First-principles data

(11-20)-oriented trigonal ordered In₀.₂₅Al₀.₇₅As₀.₇₅Sb₀.₂₅ surface (space group P3m1), 8.3 Å film | PET-OMat-S (machine-learned potential) | γ_surf: 0.47 J m-2
TiRuPtAl (space group P4mm), (110) surface, 4.4 Å film | HSE06 (remark: doubtful: it includes the strain energy of another functional's geometry) | γ_surf: 1.92 J m-2
(001)-oriented tetragonal O₆Rh₂W surface (space group P4₂/mnm), 13.5 Å film | PET-OMat-S (machine-learned potential) | γ_surf: 1.44 J m-2
(110)-oriented tetragonal Fe₄Hf₅Nb surface (space group P4/mmm), 8.8 Å film | PBEsol | γ_surf: 2.30 J m-2